According to rev-vdW-DF2, a neutral In-on-Ga antisite (site 1 of 2) in In4Ga2PAs5 (space group Pm) (24-atom cell, from the pure elements) (remark: doubtful: it includes the strain energy of another functional's geometry) has a defect formation energy of 0.36 eV.